{"formula": "monoclinic HfO2", "sg": "P21/c", "case": "Lu on Hf's site next to Nb on Hf's site, charge +1, spin 1/2, about C1 symmetry, nucleus: O with 2 Hf at 2.14 to 2.16 Å and 1 Lu at 2.33 Å, with the most spin", "xc": "HSE", "p-projected spin magnetization within the atom's PAW sphere [electrons]": 0.642}
{"formula": "baddeleyite (ZrO₂)", "case": "vanadium on the Zr site, charge -1, spin 1, about C1 symmetry, nucleus: O with 3 Zr at 2.13 to 2.26 Å and 1 V at 2.19 Å, 2.19 Å from the atom with the most spin", "xc": "HSE", "p-projected spin magnetization within the atom's PAW sphere [electrons]": -0.002}